DFT results

formula; space group; method; computed smallest vertical gap relative to the band gap Eg, both from DD-RSH-CAM [eV]
MgBe4TeSe4; P2_1; DD-RSH-CAM with spin-orbit coupling; 0.15
calcium selenogallate; Cccm; DD-RSH-CAM with spin-orbit coupling; 0.20
S2O7I3Cl3; P1; DD-RSH-CAM with spin-orbit coupling; 0.07
K4CdZnS4; I222; DD-RSH-CAM with spin-orbit coupling; 0.00
Li2SrCaH6; R32; DD-RSH-CAM with spin-orbit coupling; 0.00
Li3AlH6; R-3; DD-RSH-CAM; 0.22
K2PdH4; I4/mmm; DD-RSH-CAM with spin-orbit coupling; 0.09
potassium hydrogen sulfide; P2_1/m; DD-RSH-CAM; 0.00
BaAgP; P6_3/mmc; DD-RSH-CAM with spin-orbit coupling; 0.38
Ga2SeS; P6_3mc; DD-RSH-CAM with spin-orbit coupling; 0.26
lead(II) chloride; Fm-3m; DD-RSH-CAM with spin-orbit coupling; 1.09
Ga6Al2S9; P3m1; DD-RSH-CAM with spin-orbit coupling; 0.68
lithium zinc phosphide; F-43m; DD-RSH-CAM with spin-orbit coupling; 0.79
defect stannite zinc indium selenide; I-42m; DD-RSH-CAM with spin-orbit coupling; 0.00
lithium metaphosphate; C2/c; DD-RSH-CAM; 0.07
GaAlGe2Te2; R3m; DD-RSH-CAM with spin-orbit coupling; 0.00